Simulation summary

When e + BS → B+ + S- + e (ion-pair production, gas phase) is calculated with CCSD(T)//ωB97X-D3(BJ) (remark: not checked against measurements), the thermodynamic threshold (T = 0 K) is 11.84 eV. When the gas-phase electron-impact dissociative ionization e + TaF2(NH2) → TaF(NH2)⁺ + F + 2e is calculated with r2SCAN-D4//ωB97X-D3(BJ) (remark: not checked against measurements; a ground state's spin is unsure), the thermodynamic threshold (T = 0 K) is 13.63 eV.